{"compound": "SiO2", "space_group": "No. 46", "system": "biaxially strained by -1% in the (001) plane", "lab value": "unstrained SiO2 (amorphous, fused silica): band gap 8.9 eV", "method": "HSEsol", "calculated bandgap energy [eV]": 7.47}
{"compound": "Ga2AlPAs2", "space_group": "P3m1", "method": "GGA-PBEsol", "length of lattice vector a [angstrom]": 3.957, "lattice parameter c [angstrom]": 9.694, "ρ [g/cm3]": 4.386, "avg. NN distance rNN [angstrom]": 2.407}
{"compound": "HfSSe", "system": "sheet, +0.5% in-plane biaxial strain", "method": "LDA", "strain energy Es [meV/atom]": 0.259, "mean in-plane 2D stress (positive = tensile) [N/m]": 0.475}
{"compound": "ordered Sn0.2Si0.8C", "space_group": "No. 44", "method": "GGA-PBEsol", "length of lattice vector a [angstrom]": 3.166, "lattice constant b [angstrom]": 15.91, "lattice parameter c [angstrom]": 4.487, "ρ [g/cm3]": 4.278, "avg. NN distance rNN [angstrom]": 1.905, "shortest Sn nearest-neighbour distance [angstrom]": 2.108}
{"compound": "GeSe2", "system": "sheet, +0.8% in-plane biaxial strain", "method": "r²SCAN", "IP [eV]": 6.02}
{"compound": "Ba2AlNbO6", "space_group": "No. 123", "method": "GGA-PBE", "min. optical phonon freq. at Γ (imag. as negative) [1/cm]": -91.34}
{"compound": "SrAl2SnO6", "space_group": "No. 121", "method": "MACE-MPA-0+D3(BJ) (machine-learned potential)", "formation energy from the elements [eV per atom]": -2.67}
{"compound": "Sr2BiTaO6", "space_group": "No. 25", "method": "rev-vdW-DF2", "remark": "doubtful", "me* [m₀]": 2.99}
{"compound": "In3NAs2", "space_group": "No. 156", "system": "lattice parameters set to In3NP2 values", "method": "LAK", "density of states within about 0.2 eV of the Fermi energy [states/eV per atom]": 0.079}
{"compound": "WTiO4", "space_group": "No. 31", "system": "under an applied pressure of 6 GPa", "method": "r²SCAN", "density of states within about 0.4 eV of the Fermi energy [states/eV per atom]": 0.396}
{"compound": "SnWO5", "space_group": "I4mm", "method": "r²SCAN", "me* [m₀]": 1.31}
{"compound": "CdZnSeTe", "space_group": "No. 156", "method": "Stillinger-Weber (force field)", "cell volume per atom [Å³ per atom]": 28.1}
{"compound": "Pb5Ge11", "space_group": "No. 156", "system": "biaxially strained by +3% in the (0001) plane, cell otherwise fixed", "method": "GGA-PBEsol", "strain energy Es [meV/atom]": 16.28, "mean in-plane stress (negative in compression) [GPa]": 2.927}
{"compound": "ScInGaBN4", "space_group": "No. 10", "method": "GGA-PBEsol", "min. optical phonon freq. at Γ (imag. as negative) [1/cm]": -92.45, "average ε∞": 7.120}
{"compound": "In2Hf2O7", "space_group": "C2/m", "system": "+0.75% shear strain between [010] and [100]", "method": "PET-OMat-S (machine-learned potential)", "strain energy Es [meV/atom]": 0.089, "tangential stress [GPa]": 0.252}
{"compound": "FeCo2Ni", "space_group": "No. 123", "method": "GGA-PBEsol", "magnetic moment per atom [Bohr magnetons per atom]": 1.57}